DFT results

Compound	Case	Method	Mean Bader net atomic charge on lead [e]	Mean Bader net atomic charge on hafnium [e]	Mean Bader net atomic charge on zirconium [e]	Mean Bader net atomic charge on oxygen [e]
monoclinic Hf₀.₅Zr₀.₅O₂, space group P21/c, doped with lead (6.25% of cation sites) and containing 3.12% compensating oxygen vacancies	stress-free, one quasi-random Hf15Zr15Pb2O62 cell	r2SCAN+rVV10	1.37	2.71	2.67	-1.35